Li substituting for K in KAcCl4 [P4/mmm] (1 in 4) was studied in PET-OMat-S (machine-learned potential), where its substitutional energy equals 0.91 eV.
Within DFT-PBEsol, Hg substituting for Al (6-fold site) in Ba3Mg2Al7 [R-3m] (1 in 28) (remark: doubtful) is found to have a substitutional energy of -0.27 eV.
Zn substituting for Fe in HfFeAl5 [P4/mmm] (1 in 4) was studied in hybrid DFT (HSE06), where its substitutional energy equals 0.46 eV.
Within DFT (r2SCAN), an Ir atom occupying a Sr lattice site (Ir_{Sr}) in scheelite-type strontium molybdate(VI) (1 in 4) is found to have a substitutional energy of 9.57 eV.
Within HSE06+D3(BJ), a S atom occupying a P lattice site (S_{P}) (next to 3 P) in P₂Se [No. 11] (1 in 16) is found to have a substitutional energy of 0.78 eV.
A Bi atom occupying a Si lattice site (Bi_{Si}) (14-fold site) in Ti₂NbSi₆ [No. 21] (1 in 24) was studied in rMS-RPBEl (remark: doubtful: it includes the strain energy of another functional's geometry), where its substitutional energy equals 2.06 eV.
Within r2SCAN+D3(BJ)-ATM, a Ru atom occupying a Rh lattice site (Ru_{Rh}) in KSrRhH₆ [No. 216] (1 in 8) (remark: doubtful: the run may have ended in a false, metastable or unconverged electronic or spin state) is found to have a substitutional energy of 2.24 eV.
A Cu atom occupying an Ir lattice site (Cu_{Ir}) in Mo₂Ir₃Rh₃ [No. 187] (1 in 9) was studied in r2SCAN+rVV10, where its substitutional energy equals 1.07 eV.